First-principles data

Q: What does RPBE on r²SCAN geometries give for the superlattice intrinsic stacking fault (SISF) on (111) in CuAu (space group P4/mmm) (fault vector 1/6[112̄], slid laterally off the ideal configuration) (remark: the same calculation in r2SCAN missed its lab check)?
A: The fault energy per unit area is 7.5 mJ/m².